Relaxed structures from a DFT study of interstitial H near the interface of Si3N4 on Si(111)

They can include metastable forms and reference structures, such as a clean host or a free molecule. Learned potentials proposed many of the starting structures, and made any amorphous part.

A periodic cell (H26N83Si172, charge -1), relaxed in HSE06:
281
Lattice="11.5491 0 0 0 13.3358 0 -0.9832 0.6514 26.3475" pbc="T T T"
Si 7.437 6.505 0.448
Si 1.615 3.397 0.493
Si 11.145 6.684 0.457
Si 3.616 6.92 0.558
Si 11.231 0.317 0.731
Si 5.284 3.597 0.706
Si 1.78 10.179 0.654
Si 5.686 10.203 0.728
Si 3.492 0.193 0.789
Si 9.32 10.236 0.927
Si 9.351 3.389 1
Si 7.501 0.188 1.157
Si 1.648 5.695 1.179
Si 11.315 8.997 1.266
Si 7.478 8.85 1.396
Si 5.448 5.762 1.517
Si 3.682 9.097 1.453
Si 1.576 12.394 1.495
Si 3.488 2.391 1.579
Si 7.268 2.481 1.614
Si 9.328 5.67 1.585
Si 5.474 12.409 1.552
Si 11.334 2.416 1.717
Si 9.444 12.42 1.804
Si 1.689 5.706 3.653
Si 11.335 9.021 3.719
Si 7.461 8.987 3.796
Si 3.647 9.061 3.814
Si 3.571 2.4 3.921
Si 7.401 2.428 3.949
Si 9.361 5.726 3.919
Si 5.524 5.752 3.873
Si 1.64 12.402 3.865
Si 5.499 12.42 3.892
Si 11.322 2.394 4.023
Si 9.442 12.397 4.083
Si 1.705 7.914 4.538
Si 3.58 4.633 4.631
Si 11.334 4.651 4.619
Si 9.411 7.957 4.627
Si 3.583 11.281 4.613
Si 7.436 11.254 4.601
Si 1.684 1.264 4.747
Si 5.499 1.297 4.721
Si 9.349 1.314 4.745
Si 7.429 4.638 4.708
Si 5.534 7.953 4.667
Si 11.346 11.214 4.692
Si 1.712 7.921 6.934
Si -0.234 4.636 6.968
Si 3.611 4.61 7.017
Si 7.462 4.628 7.048
Si 9.398 7.949 6.992
Si 5.532 7.951 7.014
Si -0.215 11.278 7.031
Si 3.611 11.288 6.956
Si 7.429 11.284 6.972
Si 1.701 1.28 7.089
Si 5.538 1.296 7.071
Si 9.362 1.299 7.088
Si 1.712 10.155 7.724
Si 9.368 10.183 7.717
Si 1.656 3.534 7.807
Si 9.403 3.528 7.816
Si -0.213 6.836 7.764
Si 3.619 6.815 7.807
Si 7.453 6.848 7.795
Si 5.514 10.173 7.772
Si -0.242 13.524 7.84
Si 3.632 13.48 7.815
Si 5.556 3.524 7.87
Si 7.439 13.493 7.87
Si 1.713 10.197 10.049
Si 9.363 10.182 10.042
Si -0.207 6.834 10.118
Si 7.435 6.841 10.147
Si 5.496 10.192 10.121
Si 1.624 3.548 10.167
Si 9.365 3.506 10.17
Si 3.638 6.786 10.181
Si 3.659 13.499 10.151
Si -0.233 13.562 10.21
Si 5.59 3.505 10.259
Si 7.418 13.491 10.263
Si -0.229 9.093 10.711
Si 3.575 2.418 10.783
Si 3.578 9.025 10.831
Si 7.443 9.077 10.829
Si 9.383 5.746 10.852
Si 1.722 12.414 10.877
Si 9.394 12.376 10.865
Si 1.698 5.753 11.025
Si 7.493 2.352 11.147
Si -0.277 2.464 11.077
Si 5.566 5.723 11.105
Si 5.497 12.367 11.1
Si -0.238 9.093 13.002
Si 3.647 2.38 13.063
Si 5.677 1.248 13.163
Si 9.39 5.833 13.176
Si 3.499 9.047 13.15
Si 7.417 9.088 13.153
Si 9.413 12.345 13.187
Si 1.706 12.471 13.22
Si 1.811 5.78 13.435
Si -0.24 2.575 13.515
Si 5.433 12.293 13.492
Si 7.691 2.391 13.563
Si 5.611 5.733 13.556
Si 9.395 8.067 13.86
Si -0.165 11.266 13.886
Si 1.731 1.4 14.007
Si 5.454 8.094 14.01
Si 7.476 11.255 13.995
Si 3.69 4.433 14.134
Si 1.551 8.052 14.081
Si -0.242 5.033 14.205
Si 3.409 11.121 14.182
Si 9.615 1.058 14.278
Si 7.672 4.692 14.322
H 7.645 11.093 15.473
H 4.649 0.438 15.638
N 9.681 8.225 15.587
N 5.386 8.687 15.638
N 0.158 11.22 15.632
N 1.886 1.501 15.739
H 6.557 2.23 15.738
N 3.61 3.779 15.73
N -0.568 5.865 15.823
N 1.037 8.426 15.802
N 3.003 10.447 15.82
N 9.855 13.565 15.856
N 8.05 4.821 16.038
H 9.384 9.124 15.952
H 6.113 8.312 16.241
H 1.519 0.736 16.304
Si -0.428 7.611 16.307
Si 1.335 10.102 16.326
Si 3.283 2.185 16.423
N 4.47 0.898 16.528
H -0.36 3.157 16.611
Si 9.676 5.013 16.63
Si 4.305 9.575 16.633
N 6.846 2.306 16.716
Si -0.577 12.387 16.667
N 10.229 3.388 16.83
Si 7.02 3.964 17.239
Si 8.763 13.329 17.186
Si 4.025 4.393 17.309
N 7.04 13.029 17.321
Si 5.875 1.12 17.503
H 3.231 7.63 17.517
H 8.18 7.893 17.533
N 5.605 4.737 17.566
H 1.964 5.386 17.7
N 5.217 10.57 17.7
N 9.67 11.895 17.67
H 3.545 12.636 17.722
N 0.647 13.043 17.746
N 3.661 8.508 17.797
N 3.239 2.904 17.968
N 2.908 5.537 18.035
N 10.837 8.148 18.048
N 0.991 10.398 18.032
Si 6.601 11.515 18.067
H 0.337 0.567 18.188
N 9.54 5.806 18.159
Si 9.608 2.715 18.261
N 9.337 1.047 18.407
Si 9.267 7.438 18.392
N 7.838 10.368 18.546
N 8.113 3.576 18.603
N 3.21 12.166 18.562
Si 1.549 11.932 18.731
H 10.069 5.38 18.91
Si 0.08 9.335 19.04
H 0.108 3.527 19.116
Si 9.237 11.212 19.145
N 5.131 1.474 19.153
Si 4.437 11.153 19.186
Si 4.432 8.381 19.303
N -0.628 2.896 19.402
N 6.123 8.113 19.383
Si 3.754 2.571 19.521
N 5.86 12.079 19.504
H 7.307 1.088 19.575
Si 3.07 5.581 19.745
Si 7.338 9.253 19.686
Si 8.671 0.667 19.932
H 1.61 1.81 19.962
N 8.469 7.779 19.994
N 10.336 10.152 20.009
N 3.697 7.127 20.148
Si 7.765 4.151 20.151
Si 5.561 13.576 20.239
N 4.048 4.177 20.312
N 6.606 5.406 20.309
N 4.114 9.809 20.275
N 8.589 12.33 20.316
N 1.17 8.995 20.36
N 2.428 1.971 20.541
N 1.516 6.106 20.532
Si 6.828 7.008 20.473
N 1.49 11.958 20.471
Si 2.193 7.684 20.829
H 9.076 7.88 20.812
N 9.258 4.507 20.918
Si 10.36 3.156 20.98
N 9.168 1.811 21.145
N 6.759 3.221 21.233
Si 5.504 4.413 21.239
N 7.192 9.938 21.221
N 4.371 12.944 21.333
Si 1.348 10.475 21.381
N 6.592 0.62 21.611
Si 2.758 12.497 21.649
Si 7.73 11.554 21.721
N 0.301 3.912 21.771
Si 10.2 10.097 21.785
Si 0.643 5.569 21.889
Si 7.612 1.954 21.977
Si 3.757 9.635 22.039
N 6.529 7.35 22.145
Si 2.083 1.938 22.243
N 2.715 8.246 22.378
N 2.726 10.915 22.353
Si 9.418 5.027 22.508
N 10.69 6.206 22.503
Si 6.596 8.972 22.545
N 0.133 10.427 22.525
N 9.111 11.163 22.604
Si 5.498 13.124 22.622
N 9.597 8.694 22.753
N 2.425 13.659 22.811
N 5.195 4.981 22.885
N 6.532 11.87 23.037
H 2.572 5.457 23.113
N 5.07 9.538 23.069
N 0.609 1.932 23.201
N 3.348 2.678 23.27
N 8.057 5.505 23.32
N 1.657 5.869 23.279
N 9.946 3.618 23.406
Si 6.463 6.11 23.391
Si 0.093 3.533 23.483
Si 10.469 7.469 23.642
N 7.819 1.91 23.675
Si 1.955 7.528 23.77
Si 8.894 9.914 23.79
Si 4.404 3.847 24.015
Si 3.308 1.072 24.059
N 0.411 8.196 24.127
N 7.28 9.514 24.083
Si 5.938 10.632 24.084
N 4.975 13.905 24.055
Si 0.174 9.931 24.178
Si 6.372 1.535 24.578
Si 9.13 2.676 24.594
Si 0.595 1.731 24.911
N 5.615 2.99 24.893
H 3.882 7.98 24.945
N 10.157 10.148 24.91
Si 8.358 5.7 25.001
H 2.008 11.179 24.957
N 9.683 6.87 25.125
N 0.631 3.505 25.16
H 6.298 3.668 25.226
N 6.739 6.452 25.15
N 2.952 7.639 25.161
H 4.96 12.239 25.231
H 3.381 5.567 25.323
N 1.118 10.816 25.267
H 10.121 11.069 25.325
N 2.163 1.008 25.403
N 10.36 1.481 25.356
N 3.878 4.689 25.397
N 5.056 11.236 25.389
N 8.543 4.039 25.599
H 7.691 13.339 25.616
H 8.143 11.273 25.836
N 7.099 0.78 25.877

A periodic cell (H25N83Si172), relaxed in r2SCAN:
280
Lattice="11.5491 0 0 0 13.3358 0 -0.9832 0.6514 26.3475" pbc="T T T"
Si 1.618 3.394 0.491
Si 7.435 6.512 0.452
Si 11.148 6.688 0.467
Si 3.622 6.929 0.567
Si 11.229 0.315 0.728
Si 5.282 3.605 0.701
Si 1.795 10.187 0.66
Si 5.693 10.215 0.713
Si 3.498 0.193 0.772
Si 9.326 10.242 0.925
Si 9.351 3.39 0.995
Si 7.499 0.189 1.142
Si 1.649 5.693 1.179
Si 11.324 9.005 1.263
Si 7.479 8.86 1.388
Si 5.449 5.766 1.527
Si 3.693 9.104 1.458
Si 1.58 12.401 1.493
Si 5.473 12.413 1.547
Si 3.491 2.389 1.572
Si 7.266 2.482 1.603
Si 9.328 5.669 1.592
Si 11.331 2.415 1.717
Si 9.439 12.424 1.803
Si 1.677 5.695 3.667
Si 11.33 9.019 3.719
Si 7.454 8.988 3.793
Si 3.643 9.058 3.817
Si 3.563 2.394 3.917
Si 7.392 2.425 3.942
Si 9.358 5.718 3.93
Si 5.518 5.753 3.89
Si 1.636 12.401 3.865
Si 5.491 12.416 3.889
Si 11.31 2.386 4.026
Si 9.431 12.396 4.083
Si 1.697 7.91 4.537
Si 3.572 4.625 4.637
Si 9.403 7.954 4.622
Si 3.577 11.277 4.613
Si 7.426 11.254 4.606
Si 1.675 1.262 4.748
Si 5.49 1.293 4.713
Si 7.422 4.63 4.716
Si 11.322 4.633 4.655
Si 5.53 7.959 4.679
Si 11.337 11.214 4.688
Si 9.334 1.31 4.752
Si 1.698 7.911 6.932
Si -0.253 4.61 7.022
Si 3.595 4.602 7.026
Si 9.383 7.943 6.986
Si 5.521 7.958 7.033
Si -0.228 11.272 7.027
Si 3.597 11.278 6.958
Si 7.417 11.283 6.982
Si 1.683 1.273 7.094
Si 5.518 1.291 7.064
Si 9.341 1.287 7.101
Si 7.446 4.618 7.059
Si 1.695 10.145 7.72
Si 9.356 10.176 7.715
Si -0.232 6.828 7.761
Si 3.608 6.811 7.804
Si 7.44 6.843 7.797
Si 5.503 10.188 7.804
Si -0.26 13.514 7.845
Si 3.615 13.472 7.804
Si 1.658 3.513 7.852
Si 5.537 3.513 7.873
Si 9.36 3.501 7.873
Si 7.409 13.493 7.879
Si 1.696 10.177 10.043
Si 9.355 10.177 10.038
Si -0.23 6.814 10.108
Si 7.42 6.827 10.146
Si 3.638 13.463 10.138
Si 1.651 3.515 10.228
Si 3.631 6.783 10.173
Si 5.502 10.19 10.169
Si -0.254 13.547 10.216
Si 5.584 3.5 10.264
Si 9.336 3.472 10.252
Si 7.403 13.496 10.277
Si -0.247 9.074 10.715
Si 3.617 2.358 10.839
Si 3.564 9.022 10.839
Si 7.449 9.063 10.843
Si 9.359 5.734 10.877
Si 1.697 12.394 10.878
Si 9.372 12.364 10.886
Si 1.686 5.752 11.01
Si -0.281 2.442 11.112
Si 5.552 5.718 11.111
Si 5.479 12.363 11.125
Si 7.453 2.346 11.227
Si -0.271 9.074 13.002
Si 3.608 2.341 13.134
Si 9.35 5.802 13.197
Si 3.482 9.044 13.151
Si 7.402 9.078 13.161
Si 9.381 12.331 13.209
Si 1.677 12.452 13.214
Si 1.775 5.8 13.399
Si -0.307 2.565 13.542
Si 5.591 5.73 13.556
Si 5.404 12.33 13.567
Si 7.441 2.3 13.755
Si 9.369 8.045 13.879
Si -0.19 11.246 13.883
Si 1.655 1.37 14.022
Si 5.438 8.084 14.002
Si 7.447 11.241 14.029
Si 3.638 4.472 14.086
Si 1.536 8.056 14.075
Si -0.255 5.032 14.202
Si 3.397 11.123 14.172
Si 9.536 1.05 14.296
Si 5.317 1.222 14.372
Si 7.627 4.661 14.356
H 7.641 11.031 15.499
N 9.691 8.224 15.597
N 5.396 8.689 15.627
N 0.17 11.209 15.623
N 1.903 1.479 15.739
N 3.516 3.873 15.692
N -0.54 5.867 15.825
N 1.051 8.422 15.803
N 3.014 10.452 15.815
N 9.877 13.562 15.86
H 9.378 9.116 15.973
N 4.715 1.198 16.087
N 8.078 4.864 16.055
H 6.147 8.339 16.219
Si 3.305 2.24 16.321
Si -0.413 7.613 16.316
Si 1.349 10.097 16.324
H 1.524 0.764 16.364
H 7.944 2.053 16.415
H -0.365 3.121 16.577
Si 9.713 5.02 16.642
Si 4.319 9.576 16.625
N 7.01 2.346 16.676
Si -0.542 12.383 16.657
N 10.235 3.376 16.827
Si 7.067 3.992 17.249
N 7.077 13.037 17.241
Si 8.814 13.293 17.201
Si 5.94 1.172 17.329
Si 3.993 4.401 17.277
N 5.594 4.641 17.533
H 3.233 7.642 17.509
H 8.201 7.843 17.539
H 3.533 12.454 17.582
H 1.962 5.436 17.686
N 5.239 10.583 17.665
N 9.718 11.879 17.675
N 0.677 13.052 17.73
N 3.67 8.516 17.794
N 3.228 2.881 17.898
N 2.908 5.539 18.037
N 1.01 10.401 18.025
Si 6.628 11.523 18.018
N 10.855 8.156 18.051
H 0.351 0.568 18.181
N 9.606 5.803 18.174
Si 9.653 2.728 18.29
N 9.365 1.052 18.402
Si 9.293 7.429 18.409
N 7.863 10.372 18.525
N 3.238 12.164 18.51
N 8.167 3.615 18.617
Si 1.576 11.934 18.713
H 10.175 5.396 18.909
N 5.133 1.448 19.001
Si 0.104 9.338 19.043
H 0.184 3.485 19.143
Si 9.263 11.204 19.149
Si 4.476 11.164 19.17
Si 4.447 8.381 19.301
Si 3.76 2.558 19.449
N -0.589 2.896 19.425
N 6.141 8.12 19.364
H 7.33 1.071 19.531
N 5.905 12.088 19.462
Si 3.076 5.579 19.746
Si 7.353 9.263 19.672
Si 8.69 0.672 19.929
H 1.664 1.662 19.925
N 8.489 7.785 19.997
N 10.359 10.151 20.014
N 3.719 7.123 20.148
Si 7.794 4.183 20.157
Si 5.591 13.601 20.154
N 4.06 4.162 20.273
N 6.611 5.421 20.279
N 4.148 9.822 20.261
N 8.613 12.334 20.307
N 1.2 9.005 20.359
N 1.517 11.97 20.445
N 2.446 1.974 20.494
N 1.526 6.115 20.535
Si 6.84 7.019 20.466
Si 2.214 7.689 20.834
H 9.091 7.889 20.821
N 9.287 4.524 20.927
Si 10.384 3.164 21.001
N 9.176 1.821 21.137
N 6.778 3.244 21.221
Si 5.509 4.418 21.214
N 7.213 9.945 21.211
N 4.384 12.958 21.254
Si 1.375 10.493 21.376
N 6.579 0.661 21.558
Si 2.783 12.514 21.618
Si 7.756 11.557 21.712
N 0.343 3.918 21.782
Si 10.228 10.104 21.791
Si 0.67 5.578 21.905
Si 7.616 1.968 21.962
Si 3.785 9.652 22.033
N 6.539 7.363 22.139
Si 2.08 1.958 22.206
N 2.758 10.938 22.338
N 2.747 8.26 22.378
Si 9.431 5.043 22.516
N -0.836 6.212 22.521
Si 6.617 8.983 22.546
N 0.164 10.442 22.523
N 9.135 11.176 22.601
Si 5.501 13.143 22.562
N 9.62 8.704 22.762
N 2.434 13.675 22.769
N 5.191 4.996 22.861
N 6.546 11.901 23.005
H 2.612 5.486 23.105
N 5.094 9.559 23.065
N 0.604 1.92 23.186
N 3.339 2.697 23.242
N 8.059 5.512 23.316
N 1.693 5.889 23.287
N 9.957 3.618 23.396
Si 6.461 6.119 23.384
Si 0.107 3.526 23.486
N 7.822 1.908 23.659
Si 10.493 7.481 23.653
Si 1.988 7.55 23.776
Si 8.919 9.933 23.796
Si 3.308 1.079 24.026
Si 4.398 3.859 23.994
N 4.973 13.914 24.004
N 0.437 8.213 24.135
N 7.301 9.542 24.082
Si 5.958 10.665 24.071
Si 0.211 9.953 24.181
Si 6.367 1.534 24.553
Si 9.13 2.674 24.581
Si 0.593 1.709 24.895
N 5.614 2.995 24.861
N 10.19 10.181 24.907
Si 8.359 5.708 24.999
H 3.923 7.973 24.968
H 2.057 11.186 24.977
N 6.735 6.457 25.149
N 9.689 6.879 25.128
N 0.64 3.49 25.159
H 6.297 3.67 25.203
N 2.976 7.665 25.172
H 4.957 12.266 25.218
N 10.356 1.47 25.346
H 3.349 5.556 25.318
N 1.153 10.837 25.271
H 10.153 11.111 25.308
N 2.171 0.997 25.381
N 3.875 4.692 25.387
N 5.067 11.262 25.376
N 8.547 4.041 25.591
H 7.679 13.333 25.595
H 8.15 11.285 25.836
N 7.08 0.771 25.856
